Simulation summary

Q: What does LDA (SIESTA, on a learned potential's structure, single-ζ) give for a Σ3(111) grain boundary in Mo, second form, with its roomy atom taken out, in a 2-fold cell?
A: The specific resistance is 0.7871 fΩ m².

Q: What does r²SCAN (our DFT code, relaxing) give for the Ru(20-23) GB with C_i at site 1?
A: The segregation energy per defect is -1.33 eV, the excess volume is 0.352 Å and the specific resistance is 0.6656 fΩ m².

Task: estimate the PET-MAD (a learned potential, grain ang: 16, relaxed ang: 12) result for a Σ17(410) copper grain boundary with sulfur replacing the host atom at the compact site.
Answer: segregation energy per defect -0.751 eV, boundary energy 0.504 J/m² and excess volume 0.755 Å

Q: What does PET-MAD (a learned potential) give for O hopping along Si²⁺-NH(for O)-Si⁴⁺ at a Si(001)/SiO2 interface, model B (across 20: Si-O-Si 149°) at +6.0% strain with charge +1?
A: The formation energy relative to the atom in crystalline Si and a host with the same charge is 2.63 eV and the migration barrier is 1.35 eV.

Q: What does a tunnelling model on r²SCAN (VASP, relaxed) give for Sb substituting for Si in atomic plane 1 of the interface between amorphous Ti0.50(Si,Ge)0.50 and Si0.5Ge0.5 (site 2, coordinated by 2 Ge and 2 Si, sample 11)?
A: The log10 of the contact resistivity in Ω cm² is -9.31.

Q: What does PET-MAD (a learned potential) give for Pb hopping along Si⁰-Si¹⁺-O at a Si(110)/SiO2 interface, model C (entry 47: Si-Si 2.35 Å, Si-O-Si 141°) at +3.2% strain?
A: The formation energy relative to the atom in crystalline Si is 3.55 eV and the energy change in the hop is -2.85 eV.

Task: estimate the HSE06 (VASP, on relaxed structures) result for S hopping along Si⁴⁺-O-S(for Si⁴⁺) in amorphous SiO2, model A (across 31: Si-O-Si 142°).
Answer: formation energy relative to the atom in crystalline Si 1.31 eV and energy change in the hop -1.35 eV

Q: What does PET-MAD (a learned potential) give for the O-decorated Σ3(112) GB in Mo (interstitial position 1)?
A: The segregation energy per defect is -2.18 eV and the excess volume is 0.492 Å.

Task: estimate the LDA (SIESTA, on a learned potential's structure, single-ζ) result for the Ru(21-30) GB with F_i at site 1.
Answer: specific resistance 0.872 fΩ m²

Q: What does a tunnelling model on HSE06+SOC give for Ga substituting for Si in atomic plane 3 of the interface between amorphous Ti0.33(Si,Ge)0.67 and Si0.5Ge0.5 (site 2, coordinated by 1 Ge and 3 Si, sample 4)?
A: The log10 of the contact resistivity in Ω cm² is -9.17.

Q: What does PET-MAD (a learned potential) give for the O-decorated Cu Σ5(210) grain boundary (one O atom in each of interstitial voids 1 and 3)?
A: The segregation energy per defect is -0.534 eV, the boundary energy is -0.227 J/m² and the excess volume is 1.50 Å.

Task: estimate the PET-MAD (a learned potential) result for W Σ3(112) with substitutional P at the expanded GB site.
Answer: segregation energy per defect -1.14 eV and excess volume 1.00 Å

Task: estimate the PET-MAD (a learned potential) result for atomic oxygen on the V monolayer supported on Ni(111) at a strain of +5%.
Answer: O adsorption energy at 1/4 ML -5.88 eV, O adsorption energy from 1/4 to 1/2 ML -5.50 eV, O adsorption energy from 1/2 to 1 ML -4.49 eV and upright O vibration at 1/4 ML 560 cm⁻¹

Task: estimate the DFT (r2SCAN) result for a Σ13(320) grain boundary in Mo with S for its tight atom, in a 2-fold cell.
Answer: segregation energy per defect -1.76 eV, excess volume 0.391 Å and specific resistance 0.793 fΩ m²

Task: estimate the PET-MAD (a learned potential) result for a Σ13(510) CSL boundary in Mo decorated interstitially with C in void 1 and S in void 2.
Answer: segregation energy per defect -1.88 eV, boundary energy -0.695 J/m² and excess volume 0.813 Å

Task: estimate the a tunnelling model on r²SCAN (VASP, relaxed) result for the Se_Si defect coordinated to 3 Ti and 3 Si at site 3 in plane 1 of Si/a-Ti0.50Si0.50 junction sample 23.
Answer: log10 of the contact resistivity in Ω cm² -9.09

Q: What does BEEF-vdW (VASP) give for O on Co(0001)?
A: The O adsorption energy at 1/4 ML is -2.58 eV and the change in work function at 1/4 ML is 0.69 eV.

Task: estimate the PET-MAD (a learned potential, unrelaxed) result for B for Si in plane 2 (site 1, with 4 Si as neighbours) at a contact of amorphous Ti0.50Si0.50 on Si, sample 12.
Answer: segregation energy from the bulk -0.0491 eV

Q: What does r²SCAN (VASP, relaxed, spin orbit: False) give for the antimony dopant replacing germanium at site 1 of atomic plane 4 (coordinated by 4 Ge) at the interface between germanium and amorphous Ti0.50Ge0.50, sample 1?
A: The segregation energy from the bulk is -0.29 eV, the shift of the electron barrier is -0.628 eV and the volume added by the dopant is 9.00 Å³.

Task: estimate the r²SCAN (VASP, relaxed) result for the Ga_Si defect coordinated to 2 Ti and 4 Si at site 3 in plane 1 of Si/a-Ti0.33Si0.67 junction sample 2.
Answer: segregation energy from the bulk -1.10 eV, shift of the electron barrier 0.0569 eV and volume added by the dopant -2.62 Å³

Q: What does r²SCAN (VASP, relaxed) give for Al in a void of the film (site 2, with 4 Ge and 1 Si as neighbours) at a contact of amorphous Ti0.50(Si,Ge)0.50 on Si0.5Ge0.5, sample 11?
A: The segregation energy from the bulk is -0.205 eV, the shift of the electron barrier is 0.0186 eV and the volume added by the dopant is 5.72 Å³.

Task: estimate the PET-MAD (a learned potential) result for oxygen on the (111) face of platinum subjected to +2% strain.
Answer: O adsorption energy at 1/4 ML -2.26 eV, O adsorption energy from 1/4 to 1/2 ML -1.66 eV, O adsorption energy from 1/2 to 1 ML -0.634 eV and upright O vibration at 1/4 ML 433 cm⁻¹

Q: What does BEEF-vdW (VASP, free layers: 2, layers: 5, spin orbit: False) give for oxygen on a monolayer of V on Rh on Ir(111) at +1% strain?
A: The O adsorption energy at 1/4 ML is -5.59 eV and the change in work function at 1/4 ML is 0.07 eV.

Task: estimate the DFT (r2SCAN) result for a (10-11) GB in Ru interstitially doped with O at positions 1 and 2.
Answer: segregation energy per defect -2.00 eV, boundary energy -4.30 J/m² and excess volume 1.23 Å